{"formula": "Ru (0001), bare", "case": "reaction HfCl4 → HfCl3* + Cl* at a full inhibitor layer of acetone (bound by acetone → C3H5O* + ½ H2; 4.4 per nm²), cell footprint 1.57 nm²", "xc": "r2SCAN+rVV10", "remark": "not checked against measurements; from a constrained structure, not a true saddle; the inhibitors move aside, over an unknown barrier; the top may be a constrained point on the way into the layer", "transition-state energy relative to the separated reactants [eV]": -0.64, "transition-state energy difference between the inhibited and uninhibited surfaces (inhibited − uninhibited, each at its best site) [eV]": 2.18}
{"formula": "W (110), bare", "case": "reaction HfCp(NMe2)3 → C11H22HfN3* + H* (by C-H scission; HfCp(NMe2)3 = (cyclopentadienyl)tris(dimethylamido)hafnium) at a full inhibitor layer of (dimethylamino)dimethyl(octyl)silane (bound by SiMe2(nOct)(NMe2) → SiC11H26N* + CH3*; 1.3 per nm²), cell footprint 1.48 nm²", "xc": "optB88-vdW//r2SCAN+rVV10", "remark": "not checked against measurements; an unconfirmed saddle", "transition-state energy relative to the separated reactants [eV]": 0.02, "activation energy from the adsorbed state [eV]": 1.23, "transition-state energy difference between the inhibited and uninhibited surfaces (inhibited − uninhibited, each at its best site) [eV]": 2.54}
{"formula": "amorphous HfO₂ with no terminating surface groups", "case": "reaction Hf(NMe2)4 → Hf(NMe2)3* + NMe2* (Hf(NMe2)4 = tetrakis(dimethylamido)hafnium) at a full inhibitor layer of aniline (bound by aniline → C6H6N* + H*; 1.7 per nm²), less one molecule per cell,, cell footprint 1.19 nm²", "xc": "r2SCAN+rVV10", "remark": "not checked against measurements; from a constrained structure, not a true saddle; one patch of a glass that a learned potential made; the constraint may raise the top; the reference layer relaxed to a lower form", "transition-state energy relative to the separated reactants [eV]": -2.22, "activation energy from the adsorbed state [eV]": 1.00, "transition-state energy difference between the inhibited and uninhibited surfaces (inhibited − uninhibited, each at its best site) [eV]": 1.27}
{"formula": "bare Cu(111)", "case": "reaction [C2H3O2]* + HfCp2Me2 → Me* + [C2H3O2]Hf(C5H5)2Me* (HfCp2Me2 = bis(cyclopentadienyl)dimethylhafnium) at a full inhibitor layer of acetic acid (bound by AcOH → C2H3O2* + ½ H2; 6.7 per nm²), 1.48 nm² cell", "xc": "optB88-vdW//r2SCAN+rVV10", "remark": "not checked against measurements", "transition-state energy relative to the separated reactants [eV]": 1.30, "activation energy from the adsorbed state [eV]": 1.88}
{"formula": "TiN(100) (clean surface)", "case": "reaction Ru(EtCp)(NC4H4) → C11H12NRu* + H* (by C-H scission, with the H going to the surface's N; Ru(EtCp)(NC4H4) = (ethylcyclopentadienyl)(pyrrolyl)ruthenium), cell footprint 1.16 nm²", "xc": "optB88-vdW//r2SCAN+rVV10", "remark": "r2SCAN+rVV10 missed its lab check on barriers; crowded by its periodic images", "transition-state energy relative to the separated reactants [eV]": -0.56}
{"formula": "a-SiO₂ slab with 4.1 surface OH per nm²", "case": "reaction [C2H3O2]* + RuCpEt(CO)2 → [C2H3O2]Ru(C5H5)Et(CO)* + CO (RuCpEt(CO)2 = dicarbonyl(cyclopentadienyl)(ethyl)ruthenium) at a full inhibitor layer of acetic acid (bound by AcOH + OH* → C2H3O2* + H2O; 3.4 per nm²), cell footprint 1.45 nm²", "xc": "optB88-vdW//r2SCAN+rVV10", "remark": "not checked against measurements; an unconfirmed saddle; one patch of a glass that a learned potential made; the slab has a lower form", "transition-state energy relative to the separated reactants [eV]": 1.46, "activation energy from the adsorbed state [eV]": 2.41}